First-principles data

With DFT-r2SCAN, we obtain for La2Nb2O5S2 (space group I4/mmm) a ⟨V_Bader⟩(La) of 18.5 Å³, a ⟨V_Bader⟩(Nb) of 10.9 Å³, a ⟨V_Bader⟩(O) of 14.9 Å³ and a ⟨V_Bader⟩(S) of 25.5 Å³. Calculations on Ca3Al4Si6 (space group P-3m1) with DFT-r2SCAN yield a ⟨V_Bader⟩(Ca) of 14.3 Å³, a ⟨V_Bader⟩(Al) of 8.0 Å³ and a ⟨V_Bader⟩(Si) of 33.1 Å³. Calculations on C36 TiCo2 (space group P6_3/mmc) with DFT-r2SCAN yield a ⟨V_Bader⟩(Ti) of 10.3 Å³ and a ⟨V_Bader⟩(Co) of 13.5 Å³. Calculations on tetragonal Ho2MgGe2 (space group P4/mbm) with DFT-r2SCAN yield a ⟨V_Bader⟩(Ho) of 18.4 Å³, a ⟨V_Bader⟩(Mg) of 11.9 Å³ and a ⟨V_Bader⟩(Ge) of 30.3 Å³. With DFT-r2SCAN, we obtain for orthorhombic Y2Pd2Ga (space group Immm) a ⟨V_Bader⟩(Y) of 16.3 Å³, a ⟨V_Bader⟩(Pd) of 24.4 Å³ and a ⟨V_Bader⟩(Ga) of 22.1 Å³. Calculations on hexagonal Ni2TiSi (space group P6_3/mmc) with DFT-r2SCAN yield a ⟨V_Bader⟩(Ni) of 13.3 Å³, a ⟨V_Bader⟩(Ti) of 9.5 Å³ and a ⟨V_Bader⟩(Si) of 13.4 Å³. With DFT-r2SCAN, we obtain for tetragonal La2MnPt4Si3 (space group P-4m2) a ⟨V_Bader⟩(La) of 20.3 Å³, a ⟨V_Bader⟩(Mn) of 12.0 Å³, a ⟨V_Bader⟩(Pt) of 23.5 Å³ and a ⟨V_Bader⟩(Si) of 13.2 Å³. Calculations on tetragonal Tl2AgPdCl6 (space group I4/m) with r2SCAN+rVV10 yield a ⟨V_Bader⟩(Tl) of 30.4 Å³, a ⟨V_Bader⟩(Ag) of 16.1 Å³, a ⟨V_Bader⟩(Pd) of 13.9 Å³ and a ⟨V_Bader⟩(Cl) of 25.7 Å³.